Simulation summary

BaSrLaWO₆ [P222] | r²SCAN+U | largest spin moment within a sphere: 0.42 μB | mean spin splitting in the top 1 eV of filled states: 0.011 eV | mean spin splitting in the bottom 1 eV of empty states: 0.012 eV | best other order less best altermagnet: -0.1 meV per magnetic atom
K₅TcO₄F₂ [Amm2] | r2SCAN meta-GGA | largest spin moment within a sphere: 0.90 μB
CoCN2 [P63/mmc] | r2SCAN meta-GGA | largest spin moment within a sphere: 2.47 μB | mean spin splitting in the top 1 eV of filled states: 0.060 eV | mean spin splitting in the bottom 1 eV of empty states: 0.00 eV | best other order less best altermagnet: 16 meV per magnetic atom
ScMn₆Sn₂Ge₄ [P6/mmm] | r2SCAN meta-GGA | largest spin moment within a sphere: 2.53 μB | best other order less best altermagnet: -169 meV per magnetic atom
PbMnPa2O8 [Cmmm] | r2SCAN meta-GGA | largest spin moment within a sphere: 3.25 μB
Cr₂NiIr [P4/mmm] | r2SCAN meta-GGA | largest spin moment within a sphere: 2.51 μB | mean spin splitting in the top 1 eV of filled states: 0.171 eV | mean spin splitting in the bottom 1 eV of empty states: 0.18 eV | largest spin polarisation of a current: 30 % | best other order less best altermagnet: 145 meV per magnetic atom
Cr₆RhIr₅ [Immm] | r2SCAN meta-GGA | largest spin moment within a sphere: 2.69 μB
Y₈NiCu₂ [C2/m] | r2SCAN meta-GGA | largest spin moment within a sphere: 0.54 μB
Fe₄Rh₅Ir₄ [I4/m] | r2SCAN meta-GGA | largest spin moment within a sphere: 3.27 μB | best other order less best altermagnet: -37 meV per magnetic atom
L12 MnZn₃ [Pm3̄m] | r2SCAN meta-GGA | largest spin moment within a sphere: 3.56 μB [experiment: MnZn3 (α): ordered moment = 2.5 μB (for Mn, neutron diffraction)]
FeScF₆ [R3̄] | r²SCAN+U | largest spin moment within a sphere: 4.12 μB
Zr4Mn4Si7 [I4/mmm] | r2SCAN meta-GGA | largest spin moment within a sphere: 2.16 μB | best other order less best altermagnet: -97 meV per magnetic atom
Co₂P₃O₁₀ [P2₁/m] | r²SCAN+U | largest spin moment within a sphere: 2.83 μB | best other order less best altermagnet: -78 meV per magnetic atom
Yb(OH)₂Cl [Pnma] | r²SCAN+rVV10 | largest spin moment within a sphere: 0.94 μB | best other order less best altermagnet: -1.3 meV per magnetic atom
MnCoB₃ [Cmcm] | r2SCAN meta-GGA | largest spin moment within a sphere: 2.59 μB
Cu₃Ti(PO₄)₄ [Pm] | r2SCAN meta-GGA | largest spin moment within a sphere: 0.63 μB
Tl₃Pb₂PuTe₆ [C2/m] | r²SCAN+rVV10 | largest spin moment within a sphere: 4.63 μB
Mo₄Mn [I4/m] | r2SCAN meta-GGA | largest spin moment within a sphere: 3.38 μB
Tl₂CrCl₅ [P4/mmm] | r²SCAN+U+rVV10 | largest spin moment within a sphere: 2.71 μB
CuZnGe₂O₆ [C2/c] | r²SCAN+U | largest spin moment within a sphere: 0.75 μB
GdNi4As2 [P42/mnm] | r2SCAN meta-GGA | largest spin moment within a sphere: 7.04 μB | mean spin splitting in the top 1 eV of filled states: 0.023 eV | mean spin splitting in the bottom 1 eV of empty states: 0.038 eV | largest spin polarisation of a current: 27 % | best other order less best altermagnet: 1.8 meV per magnetic atom
AgCr₅S₈ [P2₁/m] | r2SCAN meta-GGA | largest spin moment within a sphere: 2.68 μB
Mn2Pd3Pt3 [Pmmm] | r2SCAN meta-GGA | largest spin moment within a sphere: 4.11 μB
Mn₂PtAl [I4̄m2] | r2SCAN meta-GGA | largest spin moment within a sphere: 3.73 μB